* W2SiN [No. 3]: PBEsol bulk modulus B_0 278 GPa
* Ni5Ge [No. 12], (100) slab, 7.4 Å thick film: HSE06 (remark: doubtful: it includes the strain energy of another functional's geometry) E_surf 1.7 J m⁻²
* SrNiH6 [No. 166], (11-20) slab, 4.7 Å thick film: PBEsol electron affinity (EA) 3.0 eV
* Ni3InSn2 [P6/mmm], Ga substituting for In, 1 in 6: BEEF-vdW density of states within about 0.4 eV of the Fermi energy 0.465 states/eV per atom
* FeBi2F8 [No. 12], (001) slab, 8.8 Å thick film: r²SCAN+rVV10 magnetization M 0.4 μB per atom
* CaO2, (001) film, about 14 Å thick, with Sr for the outermost Ca: HSE06 electron affinity (EA) 0.8 eV
* BaMg2AuAg [No. 107], (100) slab, 8.9 Å thick film: r²SCAN+SOC E_surf 0.7 J m⁻²
* RbCo2Se2 [No. 139]: HSE06 (remark: doubtful) average volume per atom 23 Å3/atom
* Ag25Ge2 [No. 139], middle impurity pair: PET-OMat-S (machine-learned potential) pair association energy (negative favors association) 0.081 eV
* Nb11Mo [No. 65], (010) slab, 6.9 Å thick film: HSE06 (remark: doubtful: it includes the strain energy of another functional's geometry) E_surf 2.3 J m⁻²
* ZrTiGe2O8 [No. 8], neutral Ti antisite on the Ge site (5-fold site), 36-atom host supercell, chemical potentials taken from the elemental phases: PBEsol formation enthalpy -4.6 eV
* Ti4SnSiN2 [No. 187], P-for-N substitution, 1 out of 8: r²SCAN+SOC ΔE_sub 2.7 eV